First-principles data

1. amorphous InGaZnO4 (cooled at 3 K/ps), Ga atom (neighbours O at 1.81, 1.83 and 1.89 Å; H at 1.65 Å; nearest metal Zn at 3.04 Å; 1.65 Å from the defect) at an O vacancy holding one H (charge +1; as H on metal; the missing O was bonded to 2 In and 1 Ga; nearest metals Ga at 1.9 Å, In at 2.0 Å, In at 2.4 Å, Ga at 3.3 Å and Zn at 3.4 Å): r²SCAN (remark: not checked against measurements; a learned potential made the glass; without the cell's charged background, about 0.2 eV higher per unit of positive charge; with the core hole its sign may differ) Ga 1s binding energy shift in the initial-state approximation, relative to the Ga mean in the pristine film 0.45 eV, Ga 1s binding energy shift in the initial-state approximation, relative to the same atom without the defect 0.50 eV